Crystal; Functional; Remark; Activation energy Q for diffusion parallel to [001], incl. any defect formation [eV]; Activation energy Q for diffusion parallel to [1-20], incl. any defect formation [eV]; Activation energy in the easiest direction minus the bulk value [eV]; Lowest grain-boundary diffusion activation energy relative to bulk, including the segregation energy [eV]
Si migration along the Σ5 (210)[001] symmetric tilt grain boundary in fcc Ir; r2SCAN; this method missed its lab check; 2.28; 2.65; -0.93; -2.21